First-principles data

At the r²SCAN+rVV10 level, monoclinic I₆PtTl₂ [P2₁/c, No. 14] shows a mean atomic volume of 36.0 Å3/atom.
At the r²SCAN+U level, rhombohedral B₂NiO₆Ru [R3̄, No. 148] shows a net magnetic moment μ of 0.00 Bohr magnetons per atom.